DFT results

Compound; Case; Functional; Remark; Result
B-doped SiGe (F-43m, 7.3×10²⁰ cm⁻³, 3.12% of Si sites substituted); neutral dopants arranged periodically in an ordered alloy, fixed undoped r2SCAN cell, without spin-orbit interaction; LAK on r²SCAN geometries; the same calculation in HSE06 missed its lab check; "calculated band gap change of the undoped host at the same hole concentration in a jellium background 0.015 eV; hole optical effective mass (undoped host, same hole concentration, jellium background) 0.335 m₀; unscreened plasma energy Ep of the host crystal with the same hole density compensated by jellium instead of dopant ions 1.74 eV"
F-doped SnO2 (P42/mnm, 3.12% of O sites substituted, 1.7×10²¹ cm⁻³); periodic charge-neutral doping, pristine r2SCAN lattice constants, SOC not included; TASK on r²SCAN geometries; the same calculation in HSE06 missed its lab check; "calculated band gap change of the undoped host at the same electron concentration in a jellium background -0.030 eV; absorption-edge upshift ΔE (undoped host + jellium, same electron concentration n) 1.717 eV; electron optical mass in the jellium-doped pure host at equal carrier density 0.456 m₀; unscreened plasma energy Ep of the undoped host with an equal conduction-electron density on a uniform positive background 2.28 eV"